Calculated properties

[LAK on r2SCAN geometries] low-density amorphous InGaZnO4 (5.53 g/cm³), In atom (bonded to 5 O and 1 H; to 6 O without the defect; 2.24 Å from the defect) at an O vacancy holding one H (charge +1; as H on metal; the missing O was bonded to 2 In, 1 Ga and 1 Zn; nearest metals Ga at 1.8 Å, In at 2.2 Å, In at 2.6 Å, Zn at 3.6 Å and Zn at 3.7 Å) (remark: such values missed their lab check, which had only other elements; a learned potential made the glass; includes a lasting rearrangement of the glass): indium-115 quadrupolar coupling C_Q = 99 MHz